Formula & Case & Method & Remark & Result \\
\hline
β-Si3N4(0001) with 6.0 OH and 6.0 NH per nm², carrying the product of O-H* + RuCpEt(CO)2 → O-Ru(C5H5)(CO)2* + C2H6 & reaction Ru(C5H5)(CO)2* + H2 → RuH(CO)2* + CpH, A = 1.50 nm² per cell & HSE06-D3(BJ)//r2SCAN+rVV10 & not checked against measurements; a lower path may exist; the slab has a lower form & activation barrier relative to the adsorbed state 2.05 eV; TS energy relative to separated reactants 1.95 eV \\
bare W(110) & reaction C8H18O3P* + H2 → OctPO3H2 + H* at a full inhibitor layer of octylphosphonic acid (bound by OctPO3H2 → PC8H18O3* + ½ H2; 5.4 per nm²), 1.48 nm² cell & RPBE//r2SCAN+rVV10 & r2SCAN+rVV10 missed its lab check on layers' densities and losses & activation barrier relative to the adsorbed state 1.01 eV; TS energy relative to separated reactants 1.35 eV; reaction energy with the products still adsorbed, referenced to the separated reactants 1.18 eV; reaction energy from the separated reactants to the separated products -1.26 eV; E_des of the gaseous product -2.44 eV \\
TiN(111) with a full monolayer of O at the next-layer N lattice sites and 1/3 ML H bonded to O & reaction Mo(PhEt)2 → Mo(PhEt)* + PhEt (Mo(PhEt)2 = bis(ethylbenzene)molybdenum), A = 1.62 nm² per cell & r2SCAN+rVV10 & this method missed its lab check on barriers; from a constrained structure, not a true saddle; its electronic state is in doubt & activation barrier relative to the adsorbed state 3.04 eV; TS energy relative to separated reactants 1.69 eV \\
amorphous HfO2 with 6.7 OH per nm² & reaction O-H* + Hf(OiPr)4 → O-Hf(OiPr)3* + iPrOH (Hf(OiPr)4 = tetraisopropoxohafnium), 2.39 nm² cell & ωB97M-V//r2SCAN+rVV10 & r2SCAN+rVV10 missed its lab check on barriers; one patch of a glass that a learned potential made & activation barrier relative to the adsorbed state 0.86 eV; TS energy relative to separated reactants -2.74 eV \\
hydroxylated monoclinic ZrO2(-111), with 4.5 bridging OH per nm², carrying the product of O-H* + Ru(cymene)(chd) → O-Ru(cymene)(chd·H)* & reaction Ru(cymene)(chd·H)* + H2 → RuH(cymene)* + chd·H2, A = 1.33 nm² per cell & HSE06-D3(BJ)//r2SCAN+rVV10 & not checked against measurements; a lower path may exist & activation barrier relative to the adsorbed state 0.83 eV; TS energy relative to separated reactants 0.69 eV \\
bare Ru(0001) & reaction C6H9* + H2O → BuCCH + OH* at a full inhibitor layer of 1-hexyne (bound by BuCCH → C6H9* + ½ H2; 6.3 per nm²), 1.57 nm² cell & rev-vdW-DF2//r2SCAN+rVV10 & r2SCAN+rVV10 missed its lab check on layers' densities and losses; a higher saddle may lie on the way; a lower path may exist & activation barrier relative to the adsorbed state 1.45 eV; TS energy relative to separated reactants 1.33 eV \\
wurtzite CoO(0001) with 5.7 bridging OH per nm² (a model of cobalt's native oxide), carrying the product of Mo(CO)6 → Mo(CO)5* + CO & reaction Mo(CO)5* + H2 → Mo(CO)4(H2)* + CO, A = 1.40 nm² per cell & HSE06-D3(BJ)//r2SCAN+rVV10 & not checked against measurements; a lower path may exist; the ligand could probably leave far faster unaided & activation barrier relative to the adsorbed state 1.20 eV; TS energy relative to separated reactants 1.05 eV \\
bare Cu(111) surface & reaction TiI4 → TiI3* + I*, A = 0.88 nm² per cell & optB88-vdW//r2SCAN+rVV10 & r2SCAN+rVV10 missed its lab check on barriers & activation barrier relative to the adsorbed state 0.16 eV; TS energy relative to separated reactants -2.04 eV \\
Si(100)-(2×1), with one H on each dimer atom, carrying the product of Ru(PhEt)(Et-chd) → Ru(PhEt)* + Et-chd & reaction RuH(PhEt)* + H2 → RuH(H2)* + PhEt, A = 1.18 nm² per cell & ωB97M-V//r2SCAN+rVV10 & not checked against measurements; a lower path may exist; the precursor's own reaction is doubtful; the products lie above the transition state & activation barrier relative to the adsorbed state 1.60 eV; TS energy relative to separated reactants 1.47 eV \\
bare Ir(111) & reaction HfCp(NMe2)3 → C11H22HfN3* + H* (by C-H scission; HfCp(NMe2)3 = (cyclopentadienyl)tris(dimethylamido)hafnium), 1.02 nm² cell & optB88-vdW//r2SCAN+rVV10 & r2SCAN+rVV10 missed its lab check on barriers; crowded by its periodic images; the adsorbed molecule has a nearly broken bond & activation barrier relative to the adsorbed state 1.07 eV \\
dehydrated surface of amorphous SiO2 bearing strained, exposed Si centers and 1.4 free OH groups per square nanometer & reaction Ru(EtCp)2 → RuC14H17* + H* (Ru(EtCp)2 = bis(ethylcyclopentadienyl)ruthenium) at a full inhibitor layer of aniline (bound by aniline → C6H6N* + H*; 1.4 per nm²), less one molecule per cell,, A = 1.45 nm² per cell & optB88-vdW//r2SCAN+rVV10 & not checked against measurements; an unconfirmed saddle; crowded by its periodic images; one patch of a glass that a learned potential made; the slab has a lower form & activation barrier relative to the adsorbed state 0.72 eV \\
unpassivated (010)-oriented NiSi (Pnma axes, with b the smallest lattice constant) & reaction Ru(EtCp)2 → C14H17Ru* + H* (by C-H scission; Ru(EtCp)2 = bis(ethylcyclopentadienyl)ruthenium), A = 1.13 nm² per cell & optB88-vdW//r2SCAN+rVV10 & r2SCAN+rVV10 missed its lab check on barriers; a higher saddle may lie on the way; crowded by its periodic images; the adsorbed molecule has a nearly broken bond; the slab has a lower form & activation barrier relative to the adsorbed state 1.01 eV \\